{"formula": "amorphous As2Se3 network", "case": "reaction As-As + H2O → As-OH + H-As of one molecule with one As-As bond, at one 2.55 Å bond picked as typical, with the attacked As bonded to 2 Se and 1 As, and the leaving As to 2 Se and 1 As at angles of 101° and 103° to the bond, before the molecule comes", "xc": "r2SCAN+rVV10", "remark": "a learned potential made the glass", "Bader charge of the attacked As [e]": 0.38, "Bader charge of the leaving As [e]": 0.30}